amorphous In-Zn-O with In:Zn = 1:2, In atom (neighbours O at 2.05, 2.12, 2.13, 2.15 and 2.17 Å; nearest metal Zn at 2.91 Å), no defects, quench #1 / r²SCAN (remark: not checked against measurements; a learned potential made the glass) / initial-state In 1s core-level binding energy shift relative to the In average in the defect-free film: -0.12 eV
amorphous In2O3, In atom (bonded to 6 O; 2.35 Å from the defect) at an O vacancy (charge +2; the missing O was bonded to 4 In; nearest metals In at 2.0 Å, In at 2.4 Å, In at 2.5 Å, In at 2.7 Å and In at 3.2 Å) / r²SCAN (remark: not checked against measurements; a learned potential made the glass; includes a lasting rearrangement of the glass; without the cell's charged background, about 0.2 eV higher per unit of positive charge; with the core hole its sign may differ) / initial-state In 1s core-level binding energy shift relative to the In average in the defect-free film: 0.17 eV / ΔEB(In 1s, initial state) with respect to the same site in the defect-free cell: -0.06 eV
amorphous In-Ga-O with In:Ga = 3:1, In atom (bonded to 5 O; 2.27 Å from the defect) at an O vacancy (charge +2; the missing O was bonded to 3 In and 1 Ga; nearest metals Ga at 1.9 Å, In at 2.3 Å, In at 2.5 Å, In at 2.5 Å and In at 3.4 Å) / r²SCAN (remark: not checked against measurements; a learned potential made the glass; includes a lasting rearrangement of the glass; without the cell's charged background, about 0.2 eV higher per unit of positive charge; with the core hole its sign may differ) / initial-state In 1s core-level binding energy shift relative to the In average in the defect-free film: 0.08 eV / ΔEB(In 1s, initial state) with respect to the same site in the defect-free cell: 0.14 eV
amorphous InGaZnO₄ cooled from the melt at 270 K/ps, In atom (bonded to 6 O; 2.71 Å from the defect) at interstitial H (charge -1; as a hydroxyl; nearest metals Zn at 2.2 Å, Zn at 2.3 Å, In at 2.5 Å, In at 2.6 Å and In at 2.7 Å) / r²SCAN (remark: not checked against measurements; a learned potential made the glass; metals trap two of the electrons, and in HSE06 such forms are almost never as stable as charge +1; includes a lasting rearrangement of the glass; without the cell's charged background, about 0.2 eV higher per unit of positive charge; with the core hole its sign may differ) / initial-state In 1s core-level binding energy shift relative to the In average in the defect-free film: -0.26 eV / ΔEB(In 1s, initial state) with respect to the same site in the defect-free cell: -0.16 eV
amorphous multicomponent oxide with In, Ga and Zn cations in a mole ratio of 4:2:3, In atom (neighbours O at 2.01, 2.03, 2.11 and 2.11 Å; nearest metal Zn at 3.20 Å; 2.57 Å from the defect) at an O vacancy (charge +2; the missing O was bonded to 2 In and 1 Zn; nearest metals Zn at 2.0 Å, In at 2.4 Å, In at 2.6 Å, In at 3.1 Å and Zn at 3.1 Å) / r²SCAN (remark: not checked against measurements; a learned potential made the glass; without the cell's charged background, about 0.2 eV higher per unit of positive charge; with the core hole its sign may differ) / initial-state In 1s core-level binding energy shift relative to the In average in the defect-free film: 0.67 eV / ΔEB(In 1s, initial state) with respect to the same site in the defect-free cell: 0.59 eV
amorphous multicomponent oxide with In, Ga and Zn cations in a mole ratio of 1:1:2, In atom (bonded to 5 O; 3.29 Å from the defect) at interstitial H (charge -1; as a hydroxyl; nearest metals Zn at 2.3 Å, Zn at 2.3 Å, Ga at 2.5 Å, Ga at 2.8 Å and In at 3.0 Å) / r²SCAN (remark: not checked against measurements; a learned potential made the glass; metals trap two of the electrons, and in HSE06 such forms are almost never as stable as charge +1; without the cell's charged background, about 0.2 eV higher per unit of positive charge; with the core hole its sign may differ) / initial-state In 1s core-level binding energy shift relative to the In average in the defect-free film: 0.14 eV / ΔEB(In 1s, initial state) with respect to the same site in the defect-free cell: -0.13 eV
amorphous multicomponent oxide with In, Ga and Zn cations in a mole ratio of 3:1:2, In atom (bonded to 5 O; to 6 O without the defect; 2.51 Å from the defect) at an O vacancy holding one H (charge +1; as H on metal; the missing O was bonded to 1 In, 1 Ga and 2 Zn; nearest metals Zn at 2.0 Å, Zn at 2.0 Å, In at 2.5 Å, Ga at 2.9 Å and Ga at 3.2 Å) / r²SCAN (remark: not checked against measurements; a learned potential made the glass; without the cell's charged background, about 0.2 eV higher per unit of positive charge; with the core hole its sign may differ) / initial-state In 1s core-level binding energy shift relative to the In average in the defect-free film: 0.39 eV / ΔEB(In 1s, initial state) with respect to the same site in the defect-free cell: 0.18 eV
amorphous multicomponent oxide with In, Ga and Zn cations in a mole ratio of 2:1:1, In atom (bonded to 5 O; 3.49 Å from the defect) at interstitial H (charge +1; as a hydroxyl; nearest metals In at 2.7 Å, In at 2.7 Å, In at 2.8 Å, In at 3.2 Å and Ga at 3.4 Å) / r²SCAN (remark: not checked against measurements; a learned potential made the glass; without the cell's charged background, about 0.2 eV higher per unit of positive charge; with the core hole its sign may differ) / initial-state In 1s core-level binding energy shift relative to the In average in the defect-free film: -0.13 eV / ΔEB(In 1s, initial state) with respect to the same site in the defect-free cell: 0.01 eV
amorphous multicomponent oxide with In, Ga and Zn cations in a mole ratio of 1:1:4, In atom (bonded to 5 O; 3.95 Å from the defect) at an O vacancy holding one H (charge +1; as H on metal; the missing O was bonded to 1 In and 3 Zn; nearest metals Zn at 1.9 Å, Zn at 1.9 Å, Zn at 1.9 Å, In at 2.4 Å and Zn at 3.4 Å) / r²SCAN (remark: not checked against measurements; a learned potential made the glass; without the cell's charged background, about 0.2 eV higher per unit of positive charge; with the core hole its sign may differ) / initial-state In 1s core-level binding energy shift relative to the In average in the defect-free film: 0.32 eV / ΔEB(In 1s, initial state) with respect to the same site in the defect-free cell: 0.05 eV
amorphous multicomponent oxide with In, Ga and Zn cations in a mole ratio of 2:1:2, In atom (bonded to 5 O; to 6 O without the defect; 2.45 Å from the defect) at an O vacancy (charge 0; the missing O was bonded to 2 In and 2 Zn; nearest metals Zn at 1.8 Å, In at 1.9 Å, Zn at 2.2 Å, In at 2.5 Å and In at 2.9 Å) / r²SCAN (remark: not checked against measurements; a learned potential made the glass; it may ionize in a larger cell; with the core hole its sign may differ) / initial-state In 1s core-level binding energy shift relative to the In average in the defect-free film: 0.20 eV / ΔEB(In 1s, initial state) with respect to the same site in the defect-free cell: 0.49 eV
amorphous multicomponent oxide with In, Ga and Zn cations in a mole ratio of 2:2:1, In atom (bonded to 5 O and 1 H; to 5 O without the defect; 1.83 Å from the defect) at interstitial H (charge -1; as H on metal; nearest metals Zn at 1.8 Å, In at 1.8 Å, Ga at 2.5 Å, Ga at 3.1 Å and In at 3.2 Å) / r²SCAN (remark: not checked against measurements; a learned potential made the glass; usually not the lowest form at this charge; without the cell's charged background, about 0.2 eV higher per unit of positive charge; with the core hole its sign may differ) / initial-state In 1s core-level binding energy shift relative to the In average in the defect-free film: -0.15 eV / ΔEB(In 1s, initial state) with respect to the same site in the defect-free cell: -0.34 eV
amorphous multicomponent oxide with In, Ga and Zn cations in a mole ratio of 5:1:6, In atom (bonded to 5 O; 3.73 Å from the defect) at interstitial H (charge -1; as H on metal; nearest metals Zn at 1.7 Å, Zn at 1.7 Å, Ga at 2.8 Å, Zn at 3.0 Å and In at 3.1 Å) / r²SCAN (remark: not checked against measurements; a learned potential made the glass; usually not the lowest form at this charge; without the cell's charged background, about 0.2 eV higher per unit of positive charge; with the core hole its sign may differ) / initial-state In 1s core-level binding energy shift relative to the In average in the defect-free film: 0.16 eV / ΔEB(In 1s, initial state) with respect to the same site in the defect-free cell: 0.12 eV
amorphous multicomponent oxide with In, Ga and Zn cations in a mole ratio of 3:1:1, In atom (bonded to 5 O; 3.83 Å from the defect) at an O vacancy (charge +2; the missing O was bonded to 2 In and 2 Zn; nearest metals In at 2.2 Å, In at 2.3 Å, Zn at 2.4 Å, Zn at 2.8 Å and Zn at 3.0 Å) / r²SCAN (remark: not checked against measurements; a learned potential made the glass; without the cell's charged background, about 0.2 eV higher per unit of positive charge; with the core hole its sign may differ) / initial-state In 1s core-level binding energy shift relative to the In average in the defect-free film: 0.05 eV / ΔEB(In 1s, initial state) with respect to the same site in the defect-free cell: -0.03 eV
amorphous In-Ga-O with In:Ga = 1:1, In atom (neighbours O at 2.03, 2.06, 2.15, 2.17 and 2.21 Å; nearest metal Ga at 3.17 Å), no defects, quench #1 / r²SCAN (remark: not checked against measurements; a learned potential made the glass) / initial-state In 1s core-level binding energy shift relative to the In average in the defect-free film: -0.09 eV
amorphous In-Ga-Zn oxide (In:Ga:Zn = 2:1:3), In atom (neighbours O at 1.99, 2.03, 2.10 and 2.13 Å; nearest metal Zn at 3.16 Å; 2.36 Å from the defect) at an O vacancy (charge +2; the missing O was bonded to 1 In, 1 Ga and 2 Zn; nearest metals Zn at 2.1 Å, Zn at 2.2 Å, In at 2.4 Å, Ga at 2.5 Å and In at 3.0 Å) / r²SCAN (remark: not checked against measurements; a learned potential made the glass; without the cell's charged background, about 0.2 eV higher per unit of positive charge; with the core hole its sign may differ) / initial-state In 1s core-level binding energy shift relative to the In average in the defect-free film: 0.07 eV / ΔEB(In 1s, initial state) with respect to the same site in the defect-free cell: 0.76 eV
amorphous multicomponent oxide with In, Ga and Zn cations in a mole ratio of 1:3:2, In atom (bonded to 5 O; to 6 O without the defect; 2.50 Å from the defect) at an O vacancy (charge +2; the missing O was bonded to 2 In and 1 Zn; nearest metals In at 2.2 Å, In at 2.5 Å, Zn at 2.7 Å, Ga at 3.4 Å and Ga at 3.5 Å) / r²SCAN (remark: not checked against measurements; a learned potential made the glass; includes a lasting rearrangement of the glass; without the cell's charged background, about 0.2 eV higher per unit of positive charge; with the core hole its sign may differ) / initial-state In 1s core-level binding energy shift relative to the In average in the defect-free film: 0.43 eV / ΔEB(In 1s, initial state) with respect to the same site in the defect-free cell: 0.58 eV